Simulation summary

Compound & Symmetry & System & Functional & Remark & Result & experimental value \\
\hline
α-alumina & - & Li_i center & r2SCAN with HSE06 band edges + a hydrogenic model with r2SCAN's band mass & a lower state may be missing; the host's gap may be too narrow & (0/+) level relative to the valence band maximum 8.06 eV; (0/+) level's depth below the conduction band minimum 0.05 eV & - \\
scandium trialuminide (Al3Sc) & Pm-3m & Sc_Al center & PBEsol + dilute-defect thermodynamics & not checked against measurements & low-T effective defect formation energy, E_f^eff, for the on-stoichiometry crystal 1.70 eV & - \\
diamond cubic silicon & - & Ta_i center & DD-RSH-CAM & a lower state may be missing; spin-orbit coupling matters here, and is left out; less sure for a partly filled d or f shell; a charge may not be stable; this method missed its lab check & (+/2+) level relative to the valence band maximum 0.29 eV; (+/2+) level's depth below the conduction band minimum 0.79 eV; (0/+) level relative to the valence band maximum 0.50 eV; (0/+) level's depth below the conduction band minimum 0.58 eV & Si (Fd-3m): defect level above the valence band 0.19 eV (single crystal, for Ta, double donor, interstitial Ta, DLTS), defect level above the valence band 0.19 eV (for Ta, double donor, probably interstitial), defect level below the conduction band 0.58 eV (for Ta, donor, interstitial) \\
single Ti adatom on clean GaN(10-10) & - & - & transition-state theory on rev-vdW-DF2 with r2SCAN+rVV10's prefactor & the same calculation in r2SCAN+rVV10 missed its lab check on barriers; the adatom is metastable, as it's lower once it enters or rearranges the surface; assumes that the spin changes freely along the path & Γ_hop per path in the second easiest direction at 25 °C 2.1e-42 s⁻¹; Γ_hop per path in the second easiest direction at 100 °C 2.5e-31 s⁻¹; Γ_hop per path in the second easiest direction at 250 °C 1e-18 s⁻¹; Γ_hop per path in the second easiest direction at 400 °C 1e-11 s⁻¹ & - \\